Compound  Symmetry  Functional  Remark  Highest phonon wavenumber at q = 0 (without LO–TO splitting) [1/cm]
Chevrel phase CaMo6S8  -  r²SCAN  without LO-TO splitting  437
SnSbBS4  P21, #4  r2SCAN+rVV10  without LO-TO splitting  906
ErBi2O4I  P4/mmm, #123  r²SCAN  without LO-TO splitting  544
L21 Fe2TiSn  -  r²SCAN  without LO-TO splitting  259
C12H6CdF2N2O4  C2/c  r2SCAN+rVV10  without LO-TO splitting  3247
Sn2S3  P21/m  r2SCAN+rVV10  without LO-TO splitting  312
CaCuSF  P4/nmm, #129  r²SCAN  without LO-TO splitting  362
Ga2GeO5  Pnnm, #58  r²SCAN  without LO-TO splitting  948
ZrNb3(PO4)6  R3, #146  PBEsol+U  has imaginary modes; without LO-TO splitting  1228
CaAg2Se2  P-3m1  r²SCAN  without LO-TO splitting  191
K2CrCl5·H2O  Pnma  r2SCAN+U  without LO-TO splitting  3466
SrPdAsO6  P312  r²SCAN  without LO-TO splitting  687